Simulation summary

According to HSE06 hybrid DFT, a two-dimensional crystal of CoI3 (R-3) (1 layer) has a VBM depth below vacuum of 6.05 eV.

According to r2SCAN meta-GGA, a (10-11) film of SrO (about 15 Å thick, with S for the outermost O) has a VBM depth below vacuum of 6.71 eV.

At the r2SCAN meta-GGA level, AgCd2GaSe4(100) (I-42m) (9.0 Å film) shows a VBM depth below vacuum of 6.04 eV.

At the r2SCAN+SOC level, the (100) surface of FrTl2Cl3 (I4/mmm) (9.4 Å film) shows a VBM depth below vacuum of 5.65 eV.

According to HSE06 hybrid DFT, a thin film exposing the (10-10) face of AgCl6Tl2V (about 12 Å thick (on the ordered crystal's own axes)) has a VBM depth below vacuum of 6.64 eV.

According to r2SCAN meta-GGA, BaBiFS2(100) (P4/nmm) (10.5 Å film) has a VBM depth below vacuum of 4.50 eV.

According to r2SCAN meta-GGA, AcOPZn(100) (P4/nmm) (18.3 Å film) has a VBM depth below vacuum of 3.79 eV.

According to r2SCAN+rVV10, AsGaInN(010) (Cm) (3.7 Å film) has a VBM depth below vacuum of 5.47 eV.